formula  case  method  remark  Bader net atomic charge (NAC) of Hf [e]  total net charge on the ligands (Bader) [e]  outward atomic displacement of Hf [Å]  shortest Hf–surface bond length [Å]  CN of Hf to the surface (remaining bonds, excluding ligands)
m-HfO$_{2}$($\bar{1}$11) fluorinated to 18.3 F per nm²  top Hf atom (originally bonded to 6 F; already out on the surface, 6.3 Å from its lattice site) carrying 1 HCOO (the surface has 1 F fewer), rebuilt surface structure, A$_{cell}$ = 1.31 nm²  r2SCAN+rVV10  includes a rearrangement of the surface; the surface has many rebuilt forms, and lower ones may exist; the surface is metastable, as it has a lower form  2.85  -0.65  -1.48  2.05  4
HfF$_{4}$(100) with a single HfF$_{4}$ unit added  added Hf atom (originally bonded to 6 F) carrying 2 Me2amd (the surface has 2 F fewer; Me2amd = N,N'-dimethylacetamidinate), cell area 1.52 nm²  r2SCAN+rVV10  -  2.73  -1.01  0.35  2.09  3
amorphous HfOF$_{2}$  top Hf atom (originally bonded to 6 F) carrying 2 PMe3, cell area 1.39 nm²  r2SCAN+rVV10  a state may be metastable; one site of one small amorphous model  2.69  0.42  0.25  2.07  5
fluorinated monoclinic HfO2(-111), with 18.3 F per nm²  top Hf atom (originally bonded to 6 F; already out on the surface, 6.3 Å from its lattice site) carrying 1 en (en = ethylenediamine), in a rebuilt form of the surface, 1.31 nm² cell  r2SCAN+rVV10  includes a rearrangement of the surface; the surface has many rebuilt forms, and lower ones may exist; the surface is metastable, as it has a lower form  2.81  0.28  -0.12  2.13  3